First-principles data

HISS gives a Si vacancy near the SiO2/Si0.75Ge0.25(110) interface (Si0.75Ge0.25 strained to Si) (8.7 Å into the Si0.75Ge0.25 from interface 1, at a site bonded to 3 Ge + 1 Si) (remark: one site in one model; shallow levels aren't counted) a stable charge state at the VBM of Si0.75Ge0.25 of 1 e and a stable defect charge state at EF = EC of Si0.75Ge0.25 of -1 e.